At the r²SCAN+rVV10 level, K₅AuAs₂ (space group #194) shows a basal-plane hole effective mass of 2.5 m₀ and a m*h,∥c of 11 m₀.
At the r²SCAN+rVV10 level, CaInP (space group #129) shows a DOS at EF of 0.25 per eV per atom.
According to DFT-r2SCAN, MnCr₂GeSe₆ (space group #146) has a band-gap shift per unit pressure of 1.6 meV/GPa, a calculated derivative of the band gap with respect to ln V of -0.12 eV, a logarithmic volume derivative of the magnetic moment of 0.49 and a K of 74.5 GPa.
At the r²SCAN+rVV10 level, C₅H₁₈B₉N (space group #2) shows a mean atoms-in-molecules (AIM) basin volume for C of 10.8 Å3, a mean atoms-in-molecules (AIM) basin volume for H of 8.9 Å3, a mean atoms-in-molecules (AIM) basin volume for B of 5.8 Å3 and a mean atoms-in-molecules (AIM) basin volume for N of 12.1 Å3.
According to r²SCAN+U, Sc₂NpPuO₈ (space group #65) has a calculated bandgap energy of 1.41 eV.
At the DFT-r2SCAN level, Ir-193 Mossbauer data on Ni₁₄IrSn (space group #38) shows an Ir Mössbauer shift δ (w.r.t. Ir metal) of 0.44 mm/s.
According to DFT-r2SCAN, Ni₈AlGe₂ (space group #12) has an E_f of -0.24 eV/atom.
At the DFT-r2SCAN level, NiPdSi₂ (space group #11) shows a C44 of 78.3 GPa, a C55 of 119 GPa, a C66 of 102 GPa, a C15 of -4.4 GPa, a C25 of -3.7 GPa and a C35 of -2.3 GPa.
According to r²SCAN+rVV10, K₆H₂I₃Cl (space group #12) has a V/N of 34.1 Å3/atom.
According to r²SCAN+rVV10, InTeI (space group P21/c) has a C46 of -5.0 GPa.
At the r²SCAN+rVV10 shifted to the HSE06 gap level, AgSeO3 (space group C2/m) shows a RI at 589 nm (vibration direction 4° from a) of 1.04, an index of refraction along b at a wavelength of 589 nm of 1.94 and a refractive index (589 nm, nearly ⊥ ab plane) of 2.02.
According to DFT-r2SCAN, Sc4Ir2Ga (space group R-3m) has a modulus of elasticity in shear of 40.0 GPa, a modulus of elasticity in tension of 108 GPa, a Poisson's ratio of 0.35, a density ρ of 7.88 g cm⁻³, a K of 120 GPa and an AU of 0.38.
At the DFT-r2SCAN level, Sc2NbRu3 (space group Cmmm) shows a B/G of 2.00, a longitudinal wave speed cL of 6.05 km/s, a speed of sound (transverse waves) of 3.32 km/s, a mean acoustic wave velocity of 3.70 km/s, a Debye temperature (ΘD) of 436 K and an amorphous limit of the lattice thermal conductivity of 1.1 W m-1 K-1.
At the r²SCAN+rVV10 level, RbMgInBr6 (space group P-31c) shows an electron effective mass in the ab plane of 0.75 m₀ and a me* along c of 1.2 m₀.
At the r²SCAN+rVV10 level, CsSrNbSe₄ (space group #11) shows an electron effective mass along b of 0.69 m₀, an electron effective mass along an axis tilted 19 degrees from [101̄] of 2.2 m₀ and an effective mass of electrons in the [101] direction of 4.1 m₀.
At the r²SCAN+rVV10 level, Rb₂TlPaBr₈ (space group #10) shows an average Rb Bader charge of 0.86 e, an average Tl Bader charge of 0.72 e, an average Pa Bader charge of 2.43 e and an average Br Bader charge of -0.61 e.